## intermetallic Ti4FeRh (110) in P4/mmm, slab thickness = 6.4 Å
DFT-HSE06 results
remark: doubtful: it includes the strain energy of another functional's geometry
surface formation energy: 2.4 J/m²

## B2S2O9, freestanding sheet
HSE12s results
electron affinity: 1.8 eV